Computed values

At the r²SCAN+rVV10 level, SnIn<sub>3</sub>Tl<sub>3</sub>Br<sub>8</sub> [No. 166] shows a mean Bader charge on thallium atoms of 0.67 e, a mean Bader charge on indium atoms of 0.73 e, a mean Bader charge on tin atoms of 1.19 e and a mean Bader charge on bromine atoms of -0.67 e.

At the DFT-r2SCAN level, NbSc<sub>2</sub>Ge<sub>2</sub> [No. 127] shows a mean Bader charge on scandium atoms of 1.50 e, a mean Bader charge on niobium atoms of 0.15 e and a mean Bader charge on germanium atoms of -1.57 e.